Calculated properties

Calculations on a Si dangling bond (backed by two Si and one O) (charge 0; spin moment 1 μB; 0.6 Å into the Si from the Si/SiO2 interface at the channel's upper face; nearest its centre are Si at 0.0 Å, O at 1.6 Å and Si at 2.3 Å) in a stack of Al-doped HfO₂/SiO₂/Si(001) with PBEsol on HSE06 geometries (remark: atoms' shifts narrowly missed their lab check; one small model of the interface) yield a defect-induced initial-state Si 2p core-level shift for one atom 0.0 Å from the defect center of 0.16 eV, a defect-induced initial-state O 1s core-level shift for one atom 1.6 Å from the defect center of 0.10 eV, a mean initial-state Si 2p core-level shift (CLS) in binding energy due to the defect for 2 atoms at 2.3 Å from its centre of 0.07 eV, a defect-induced initial-state Si 2p core-level shift for one atom 3.1 Å from the defect center of 0.03 eV, a mean initial-state Si 2p core-level shift (CLS) in binding energy due to the defect for 2 atoms at 3.7 Å from its centre of 0.01 eV and a mean initial-state Si 2p core-level shift (CLS) in binding energy due to the defect for 3 atoms at 3.8 Å from its centre of 0.00 eV.
Calculations on a Si dangling bond (backed by three Si, a centre of the Pb family) with added OH (charge 0; 0.3 Å into the Si from the interface; nearest its centre are O at 0.5 Å, H at 1.0 Å and Si at 1.3 Å) in a stack of SiO₂-covered Si(001) (model #3) with PBEsol on HSE06 geometries (remark: atoms' shifts narrowly missed their lab check; one small model of the interface; includes a wider rearrangement of the stack; atoms move off their sites) yield a defect-induced initial-state Si 2p core-level shift for one atom 3.5 Å from the defect center of -0.08 eV, a defect-induced initial-state Si 2p core-level shift for one atom 3.6 Å from the defect center of 0.44 eV, a defect-induced initial-state O 1s core-level shift for one atom 3.6 Å from the defect center of -0.09 eV, a defect-induced chemical shift of the silicon 2p binding energy (initial state, one atom, lower-valued of 2 environments at 3.8 Å from the defect centre) of -0.27 eV, a defect-induced Si 2p core-level binding energy shift (initial-state approximation, single atom at 3.8 Å from the defect centre, higher-valued of 2 groups there) of 0.32 eV and a defect-induced initial-state O 1s core-level shift for one atom 3.8 Å from the defect center of -0.09 eV.